Computed values

When the aqueous cleavage of the Si-O bond of Si(NH2)2(OH)-OSiH3 (a cluster model of silicon oxynitride) by HO2⁻ (keeping its O-O bond) (3 additional explicit water molecules, 1 M etchant, associative mechanism) is calculated with r2SCAN-D4/SMD//B3LYP-D4 (remark: this method missed its lab check; probably overstates the barrier, as another protonated group would leave first), the free energy of activation ΔG_act (25 °C, max. rise from reactants or any prior minimum, even off-path) is 62.5 kJ mol⁻¹ and the lg(k/s⁻¹) per bond from Eyring theory at 25 °C and c(etchant) = 1 mol/L is 1.8.
We ran ωB97M-V/C-PCM//B3LYP-D4 on Si-O bond breaking by acid hydrolysis (H₃O⁺, aqueous) in the Si(OH)F₂-OSiH₃ cluster model of SiO₂ (2 additional explicit water molecules, 1 M etchant, associative mechanism) (remark: this method missed its lab check; probably too high, as the hydronium must stay beside the bond) and found that its Gibbs energy of activation at 25 °C taken as the largest increase from the reactants or any preceding minimum is 85.3 kJ mol⁻¹ and its lg(k/s⁻¹) per bond from Eyring theory at 25 °C and c(etchant) = 1 mol/L is -2.2.
We ran PBE0-D3(BJ)/SMD//B3LYP-D4 on Si–N bond cleavage by H₃PO₄ together with H₃O⁺ in the silicon nitride cluster model Si(NH₂)₂(OH)-N(SiH₃)₂ in aqueous solution (3 more waters included explicitly, 1 mol dm⁻³ etchant with its components already associated, proceeds associatively) (remark: this method missed its lab check; probably overstates the barrier, as another protonated group would leave first; ωB97M-V's Si-N barriers are far below those from measured etch rates) and found that its Gibbs energy of activation at 25 °C taken as the largest increase from the reactants or any preceding minimum is 40.4 kJ mol⁻¹ and its log10 k (Eyring, per bond, k in s⁻¹, 25 °C, 1 M preassociated etchant) is 5.7.
We ran ωB97M-V/SMD//B3LYP-D4 on GeH(GeH₃)₂-GeH₃ as a germanium cluster model, Ge-Ge bond oxidized by H₂O₂(aq) with HCl(aq) (3 more explicit waters, c(etchant) = 1 mol/L, etchant preassembled, oxidation in one step) (remark: this method missed its lab check; probably too high, as this functional overestimates saddles with a long O-O bond; ωB97M-V's barriers for Ge and SiGe are far above those from measured etch rates) and found that its Gibbs energy of activation at 25 °C taken as the largest increase from the reactants or any preceding minimum is 150.8 kJ mol⁻¹ and its log10 k (Eyring, per bond, k in s⁻¹, 25 °C, 1 M preassociated etchant) is -13.6.